DFT results

With ωB97X-D3(BJ), we obtain for gaseous SnCl2I⁺ (singlet, cation of: dichloroiodotin) a Hirshfeld atomic charge of Sn of 0.74 e, a Hirshfeld (stockholder) charge of each Cl atom of 0.01 e and a Hirshfeld atomic charge of I of 0.24 e. Calculations on gaseous CF3COF (name: trifluoroacetyl fluoride) with r2SCAN-D4//ωB97X-D3(BJ) yield an adiabatic IE of 11.82 eV. With HSE06 (relaxed in HSE06), we obtain for oxygen vacancy in amorphous indium–gallium–zinc oxide (In:Ga:Zn atomic ratio 10:1:1) (22 sampled sites that can trap electrons, Fermi level at the conduction band minimum) (remark: a learned potential made the glass; not checked against measurements) a fraction of sites with thermodynamically stable charge state +2 of 86 % and a fraction of sites with thermodynamically stable charge state 0 of 14 %. With transition-state theory on RPBE//r2SCAN+rVV10, we obtain for the ligand transfer F* + AlCl(CH3)2 → Cl* + AlF(CH3)2, which hands Cl to a top Hf atom (originally bonded to 6 F) on amorphous HfF4 (a-HfF4) (1.39 nm² cell) (remark: r2SCAN+rVV10 missed its lab check on barriers; a barrierless path may exist; a ligand has nearly transferred in the adsorbed state; a lower path may exist; much of the barrier may be the way back from a partly reacted state; one site of one small amorphous model; the products lie above the transition state) a log10 of the surface reaction rate constant in s⁻¹ at 150 °C, from the adsorbed state of 3.1, a log10 of the surface reaction rate constant in s⁻¹ at 250 °C, from the adsorbed state of 5.1 and a log10 of the surface reaction rate constant in s⁻¹ at 350 °C, from the adsorbed state of 6.5. Calculations on an unsupported (110) film with a thickness of 1.05 nm, made of cubic AlRh (space group Pm-3m, no. 221) (5 atomic layers, with 8 H atoms/nm² adsorbed in an ordered layer on the top face, 300 K, current along [1-10]) with RPBE on rescaled r2SCAN geometries (remark: not checked against measurements) yield a ballistic conductance per width G/W at -0.2 eV relative to the Fermi level of 6.01 G₀/nm, a ballistic conductance per width G/W at -0.1 eV relative to the Fermi level of 5.84 G₀/nm, a ballistic conductance per width G/W at +0.1 eV relative to the Fermi level of 4.97 G₀/nm and a ballistic conductance per width G/W at +0.2 eV relative to the Fermi level of 5.30 G₀/nm. With ωB97X-D3(BJ), we obtain for gaseous THF (name: tetrahydrofuran) a zero-point energy of 3.206 eV. Calculations on the gas-phase reaction SiBr2(CH3)2 → SiBr2CH3 + CH3 with ωB97M-V//PBE0-D3(BJ) (remark: not checked against measurements) yield a ΔH_rxn at 298 K of 389.6 kJ/mol. Calculations on substitutional F on the Si site in hexagonal VSi2 (space group P6_222, no. 180) with DFT (PBEsol) (remark: not checked against measurements) yield a relative formation energy of F (most stable site = 0) under extreme V-rich conditions, at which a native defect forms at no energy cost of 0.00 eV, a relative formation energy of F (most stable site = 0) under extreme Si-rich conditions, at which a native defect forms at no energy cost of 2.97 eV and a relative formation energy of F (most stable site = 0) at chemical potentials midway between the two limits of 0.32 eV. With DFT (r2SCAN), we obtain for an In atom (neighbours O at 2.10, 2.10, 2.15, 2.29 and 2.52 Å; nearest metal Ga at 2.90 Å; 4.45 Å from the defect) at an O vacancy holding one H (charge 0; as H on metal; the missing O was bonded to 1 In, 1 Ga and 1 Zn; nearest metals In at 2.0 Å, Zn at 2.1 Å, Ga at 2.5 Å, Ga at 3.2 Å and Zn at 3.5 Å) in amorphous In-Ga-Zn oxide (In:Ga:Zn = 1:2:1) (remark: a learned potential made the glass; this form is never the stable one in HSE06) a s-channel spin population in the atom's projector augmented-wave sphere of 0.042 electrons, a p-projected spin density integrated over the atomic PAW sphere of 0.045 electrons and a d spin density integrated over the atom's PAW sphere of 0.013 electrons. With ωB97M-V//ωB97X-D3(BJ), we obtain for the gas-phase dissociative ionization e⁻ + ZrCl3Br → ZrCl2Br + Cl⁺ + 2 e⁻ (remark: not checked against measurements) a 0 K thermochemical threshold energy of 17.83 eV. Calculations on Zr vacancy in Al3Zr (space group I4/mmm) (D023 structure) with DFT (r2SCAN) (remark: this method missed its lab check on diffusion in compounds) yield a basal-plane migration energy of 3.64 eV and an activation enthalpy of diffusion perpendicular to c, ΔHf + ΔHm, at stoichiometry and 300 °C of 5.26 eV. Calculations on the removal of one surface atom as AlF3(g) on (0001) surface of α-Al2O3 with 15.3 HF per nm² adsorbed on the clean surface (1.37 nm² cell) with rev-vdW-DF2//r2SCAN+rVV10 (remark: not checked against measurements; a rebuilt layer, which a real surface needn't reach; an upper bound) yield a minimum removal energy over the sites sampled, any ligands coming from the surface of 4.61 eV. With RPBE//r2SCAN+rVV10, we obtain for the reaction O-H* + O-Ru(EtCp)* → (O)2Ru* + EtCpH (later ligand exchange; following O-H* + Ru(EtCp)(dmpd) → O-Ru(EtCp)* + Hdmpd; the grafted Ru is bonded to one O and one OH of the surface; dmpd = 2,4-dimethylpentadienyl) on amorphous SiO2 with an areal OH density of 4.1 groups/nm² (1.45 nm² cell) (remark: r2SCAN+rVV10 missed its lab check on barriers; a spin crossing wasn't calculated; may be largely strain; one patch of a glass that a learned potential made) an activation energy barrier (Ea) of 1.00 eV, a barrier for the back reaction of the adsorbed products of 0.19 eV and an overall reaction barrier, maximum energy rise from any state to a subsequent state, including product desorption of 3.12 eV. With PBE0-D3(BJ)//ωB97X-D3(BJ), we obtain for the gas-phase dissociation AlH3(PMe3) → AlH2(PMe3) + H (remark: not checked against measurements) an energy required to break the bond at T = 0 K of 3.39 eV. With rev-vdW-DF2, we obtain for the cubic AlRu(210) surface (space group Pm-3m, no. 221) (outer planes as cut: Al/Ru/Al/Ru at depths of 0.0/0.7/1.3/2.0 Å) (remark: not checked against measurements) a work function φ of 4.48 eV. Calculations on an O atom (neighbours Ga at 1.84 Å (which has 3 O), Zn at 1.92 Å (3 O), Zn at 1.94 Å (4 O); 2.8 Å from the defect) at an O vacancy (charge +1; the missing O was bonded to 1 Ga and 3 Zn; nearest metals Ga at 1.8 Å, Zn at 2.3 Å, Zn at 2.3 Å, Zn at 2.4 Å and Zn at 3.5 Å) in amorphous Ga-Zn oxide (Ga:Zn = 1:5) with DFT (r2SCAN) (remark: not checked against measurements; a learned potential made the glass; this form is never the stable one in HSE06) yield a contact hyperfine parameter for O-17 of -47.8 MHz, a ¹⁷O HFC tensor principal value of least magnitude of -28.2 MHz, a ¹⁷O hyperfine coupling Ayy (intermediate-magnitude principal value) of -28.5 MHz and a ¹⁷O hyperfine principal value (largest in magnitude) of -86.9 MHz.